{"compound": "gas-phase dissociation TeCl(NEt2) → Te(NEt2) + Cl", "method": "r2SCAN-D4//ωB97X-D3(BJ)", "remark": "not checked against measurements", "bond dissociation energy at 0 K [eV]": 2.72}
{"compound": "interstitial H atom close to the interface of amorphous HfO2 with single-layer WS2", "system": "6.0 Å into the amorphous HfO2 from interface 1, bonded to 1 O at charge +1, bonded to 2 Hf at charge -1", "method": "HSE06+D3(BJ)", "remark": "one site in one model", "net spin moment (charge state 0) [μB]": 1, "length of the H atom's shortest bond, to Hf (charge state 0) [Å]": 2.319, "intrinsic atomic orbital (IAO) charge of the H atom (charge state 0) [e]": 0.02, "largest Hirshfeld spin of one atom, on H (charge state 0) [μB]": 0.42}